Calculated properties

According to r2SCAN, Fe<sub>6</sub>NiPd (space group R-3m) has a bulk modulus of 181 GPa.

At the r2SCAN level, YHf<sub>4</sub>TaGa<sub>4</sub> (space group Pm) shows a bulk modulus of 121 GPa.

According to r2SCAN+rVV10, wurtz-stannite Li<sub>2</sub>CdSnS<sub>4</sub> has a bulk modulus of 42 GPa.

According to r2SCAN+U, Pt<sub>2</sub>TiO<sub>6</sub> (space group P4<sub>2</sub>/mnm) (no spin) has a bulk modulus of 256 GPa.

According to r2SCAN, BaBe3O4 (space group P6322) has a bulk modulus of 144 GPa.

At the r2SCAN+rVV10 level, Li2CaTa2O7 (space group I4/mmm) shows a bulk modulus of 123 GPa.

According to r2SCAN, KSi<sub>2</sub>As<sub>2</sub> (space group C2/m) has a bulk modulus of 43 GPa.

According to r2SCAN+rVV10, Cs<sub>2</sub>(N<sub>3</sub>)Br (space group P4/mbm) has a bulk modulus of 19 GPa.

At the r2SCAN level, RbPt<sub>3</sub>Hg<sub>5</sub> (space group P6/mmm) shows a bulk modulus of 79 GPa.

At the r2SCAN level, CrReRuP (space group I-4) (no spin) shows a bulk modulus of 300 GPa.

At the PBE level, ErScIr₄Si₄ (space group Pmma) shows a bulk modulus of 186 GPa.

At the r2SCAN level, PbPtF<sub>6</sub> (space group R-3m) shows a bulk modulus of 68 GPa.